Computed values

Formula; Space group; Theory; Result
ordered Hg₀.₅Cd₀.₅Se₀.₅Te₀.₅; I2₁2₁2₁; GGA-PBEsol; "shear modulus (Hill average) 13.99 GPa; Young's modulus (Hill average) 38.11 GPa; Poisson's ratio (Hill average) 0.362; longitudinal speed of sound in a polycrystal 3.071 km/s; transverse speed of sound in a polycrystal 1.428 km/s; elastic Debye temperature 151.7 K"
LaScGa₂; P4/mmm; PET-MAD-S 1.6 (machine-learned potential); lowest optical phonon at the zone centre (negative if imaginary) 74.05 cm⁻¹
TlHSe; P-1; rVV10; volume 26.3 Å³ per atom
ordered Sc₀.₂₅Ga₀.₂₅Al₀.₅N; Pm; HSE06+BSE; refractive index at 589 nm with excitons 2.399